DFT results

At the r2SCAN+rVV10 level, the NbOI2-type NbOBr2 monolayer (at +2% strain along the halogen-bridged axis with the other axis held, relaxed from a polar start) (remark: not checked against measurements) shows a 2D stress component parallel to the metal–oxygen chains, tensile positive of 0.12 N/m and a 2-dimensional stress along the halogen-bridged axis, positive when tensile of 1.40 N/m.